* clean (111) surface of iridium, band of the in-plane vibration of H bonded to three Ir (the 2nd highest in wavenumber of 3 such; one mode per cell) at the reacting site after the step SiH3* → SiH2* + H* (earlier: SiH4 dissociates at its bond to H), 1.0 nm² supercell: PBEsol (remark: not checked against measurements; one H had left the Si atom beforehand, which the equation doesn't show; the product may have lower forms) IIR per cell (E ⊥ surface) 0.1 km/mol
* hexagonal lanthanum oxide (P-3m1), substitutional Si impurity at the La site adjacent to a substitutional Sr impurity at the La site (Si_{La}–Sr_{La}), charge +1, spin 1/2, about C1 symmetry, nucleus: Si with 4 O at 1.65 to 1.67 Å, part of the defect, 3.4 Å from the atom with the most spin: DD-PBE0 on HSE06 geometries (remark: a lower, rearranged state exists) Voronoi atomic spin population ρ 0.000 electrons
* clean Si(001)-2×1, band of the umbrella of SiH3 bonded to Si (mixed with the wag of SiH2 bonded to C and Si; one mode per cell) at the reacting site after the step Si2H6(g) → Si2H5* + H* (at the two atoms of one dimer (bare Si and bare C)), 2.4 nm² cell: r²SCAN+rVV10 (remark: not checked against measurements; the product may have lower forms) IIR per cell (E ⊥ surface) 0.2 km/mol
* polar orthorhombic (Pca21) Hf0.5Zr0.5O2 with Sr on 6.25% of the cation sites and compensating vacancies on 3.12% of the O sites, on a (111) polar-phase template at -2% epitaxial strain, in its own energetically favored orientation, one Hf15Zr15Sr2O62 quasirandom configuration: HSE06 on r²SCAN+rVV10 geometries (remark: not checked against measurements) shift of the highest occupied level from its position in the polar Pca2_1 film, using anion alignment 0.00 eV, CBM relative to the polar Pca21 film's CBM, anion-aligned 0.00 eV
* reaction of Pt(CH3)2(CO)2 with N2H4 to form Pt(NH2NH)(CH3)(CO)2 and CH4 in the gas phase: PW6B95-D3(BJ)//ωB97X-D3(BJ) (remark: the same calculation in ωB97M-V missed its lab check on activation energies) Δ‡H at 298 K (singlet PES, referenced to separated reactants) 175.4 kJ mol⁻¹
* aluminum nitride, substitutional Mo impurity at the Al site (Mo_{Al}), charge 0, spin 1/2, about Cs symmetry, nucleus: Al with 4 N at 1.86 to 1.90 Å, 3.23 Å from the atom with the most spin, mean of 2 alike: r²SCAN on HSE06 geometries (remark: the ground state is unsure; the isotropic part lacks core polarization) isotropic hyperfine parameter a for ²⁷Al 7.62 MHz, axial part b of the aluminum-27 hyperfine interaction (A∥ = A_iso + 2b) 1.18 MHz
* polar orthorhombic (Pca21) Hf0.5Zr0.5O2 with Tb on 18.8% of the cation sites and compensating vacancies on 4.69% of the O sites, unstressed, disorder represented by a single Hf13Zr13Tb6O61 quasirandom cell: r²SCAN+rVV10 (remark: the polar phase is strongly distorted; a more distorted form of the stress-free polar phase is lower) average Bader charge of Tb 2.20 e, average Bader charge of Hf 2.72 e, average Bader charge of Zr 2.68 e, average Bader charge of O -1.37 e
* diffusion of P in bulk bcc Mo: PBEsol (remark: the same calculation in r2SCAN missed its lab check) ΔE_sub of P relative to the most stable P state there 0.00 eV, ΔE(P_Mo–V_Mo) vs. the lowest-energy P configuration there 2.69 eV, E(P interstitial or interstitialcy) − E(most stable P state there) 4.06 eV